According to DFT-HSE06, monoclinic Al6As4SbP (space group #8) (remark: doubtful: it includes the strain energy of another functional's geometry) has an E_mix (ref. Al3As2Sb and Al3As2P, both Imm2) of 9.395 meV atom⁻¹.